{"compound": "TiGeS2Se2", "system": "two-dimensional structure", "method": "LDA", "remark": "doubtful: it includes the strain energy of another functional's geometry", "mixing enthalpy ΔH_mix with respect to TiSSe and GeSSe in the same 2D structure [meV atom⁻¹]": 28.36}